process LiH(g) + e⁻ → Li⁺(g) + H(g) + 2e⁻ by ωB97M-V//ωB97X-D3(BJ) (remark: not checked against measurements) → thermochemical threshold at 0 K 7.85 eV
gas-phase ion-pair formation e⁻ + 1-C4F8 → CF3CFCFCF2⁺ + F⁻ + e⁻, parent molecule: octafluoro-1-butene by r2SCAN-D4//ωB97X-D3(BJ) (remark: not checked against measurements) → thermochemical threshold at 0 K 9.39 eV
electron-impact ion-pair formation from gas-phase H2NO giving HNO⁺ and H⁻ by ωB97M-V//ωB97X-D3(BJ) (remark: not checked against measurements) → thermochemical threshold at 0 K 12.13 eV
gas-phase dissociative electron attachment e⁻ + ZnCl(StBu) → Zn(StBu) + Cl⁻ by r2SCAN-D4//ωB97X-D3(BJ) (remark: not checked against measurements) → thermochemical threshold at 0 K 0.91 eV
ionizing electron–Sn(OH)4 collision in the gas phase that yields the Sn(OH)3 cation, a neutral OH fragment and 2 free electrons by CCSD(T)//ωB97X-D3(BJ) (remark: not checked against measurements) → thermochemical threshold at 0 K 11.91 eV
gas-phase dissociative electron attachment e⁻ + BMe3(AsH3) → BMe2(AsH3) + CH3⁻ by PBE0-D3(BJ)//ωB97X-D3(BJ) (remark: not checked against measurements) → thermochemical threshold at 0 K 3.81 eV
the gas-phase ion-pair formation e⁻ + TiH3(SH) → TiH2(SH)⁺ (rearranged) + H⁻ + e⁻ by B2GP-PLYP-D3(BJ)//ωB97X-D3(BJ) (remark: not checked against measurements) → thermochemical threshold at 0 K 8.89 eV
electron-impact ion-pair formation from gas-phase RuFCl2 giving RuCl2⁺ and F⁻ by B2GP-PLYP-D3(BJ)//ωB97X-D3(BJ) (remark: not checked against measurements; an electronic state is unsure) → thermochemical threshold at 0 K 9.53 eV
gas-phase dissociative electron attachment e⁻ + GeMe(vinyl) → Ge(vinyl)⁻ + CH3 by B2GP-PLYP-D3(BJ)//ωB97X-D3(BJ) (remark: not checked against measurements) → thermochemical threshold at 0 K 1.74 eV
the gas-phase dissociative ionization e⁻ + ZrHCl3 → ZrHCl2⁺ + Cl + 2 e⁻ by B2GP-PLYP-D3(BJ)//ωB97X-D3(BJ) (remark: not checked against measurements) → thermochemical threshold at 0 K 12.75 eV
gas-phase dissociative ionization e⁻ + AlF3(NHMe2) → AlF2(NHMe2) + F⁺ + 2 e⁻ by PBE0-D3(BJ)//ωB97X-D3(BJ) (remark: not checked against measurements) → thermochemical threshold at 0 K 24.33 eV
SiH3⁻ formation from Si2H5 by gas-phase DEA with loss of neutral SiH2 by CCSD(T)//ωB97X-D3(BJ) (remark: not checked against measurements) → thermochemical threshold at 0 K 1.01 eV
gas-phase DEA reaction SiOClBr + e⁻ → SiOBr + Cl⁻ by B2GP-PLYP-D3(BJ)//ωB97X-D3(BJ) (remark: not checked against measurements) → thermochemical threshold at 0 K 0.67 eV
the gas-phase dissociative ionization e⁻ + WO2Cl → WOCl⁺ + O + 2 e⁻ by PBE0-D3(BJ)//ωB97X-D3(BJ) (remark: not checked against measurements) → thermochemical threshold at 0 K 15.46 eV
the gas-phase dissociative ionization e⁻ + Ru(O)H2 → RuH2 + O⁺ + 2 e⁻ by B2GP-PLYP-D3(BJ)//ωB97X-D3(BJ) (remark: not checked against measurements) → thermochemical threshold at 0 K 18.95 eV
the gas-phase dissociative electron attachment e⁻ + GeMe3(NC4H8) → GeMe2(NC4H8) + CH3⁻, ligand: pyrrolidino by ωB97M-V//ωB97X-D3(BJ) (remark: not checked against measurements) → thermochemical threshold at 0 K 3.27 eV
gas-phase dissociative electron attachment e⁻ + Cu(NEtMe) → Cu⁻ + NEtMe by B2GP-PLYP-D3(BJ)//ωB97X-D3(BJ) (remark: not checked against measurements) → thermochemical threshold at 0 K 0.89 eV
gas-phase EI fragmentation pathway SiHF2Cl + e⁻ → SiHFCl + F⁺ + 2e⁻ by B2GP-PLYP-D3(BJ)//ωB97X-D3(BJ) (remark: not checked against measurements) → thermochemical threshold at 0 K 24.14 eV
the gas-phase dissociative electron attachment e⁻ + InBr3(SMe2) → InBr3⁻ + Me2S by B2GP-PLYP-D3(BJ)//ωB97X-D3(BJ) (remark: not checked against measurements) → thermochemical threshold at 0 K -1.25 eV
MoS⁻ formation by electron attachment to gas-phase MoSCl with loss of a neutral chlorine atom by PBE0-D3(BJ)//ωB97X-D3(BJ) (remark: not checked against measurements) → thermochemical threshold at 0 K 2.83 eV
gas-phase EI fragmentation pathway WHCl4 + e⁻ → WHCl3 + Cl⁺ + 2e⁻ by r2SCAN-D4//ωB97X-D3(BJ) (remark: not checked against measurements) → thermochemical threshold at 0 K 16.11 eV
In⁺ + F⁻ ion-pair channel in gas-phase electron–InF collisions by CCSD(T)//ωB97X-D3(BJ) (remark: not checked against measurements) → thermochemical threshold at 0 K 7.78 eV
the gas-phase dissociative ionization e⁻ + CH2ClBr → CH2Cl + Br⁺ + 2 e⁻ by PBE0-D3(BJ)//ωB97X-D3(BJ) → thermochemical threshold at 0 K 14.42 eV
gas-phase dissociative ionization e⁻ + IrCp(PMe3) → Ir(PMe3) + Cp⁺ + 2 e⁻ by B2GP-PLYP-D3(BJ)//ωB97X-D3(BJ) (remark: not checked against measurements) → thermochemical threshold at 0 K 11.38 eV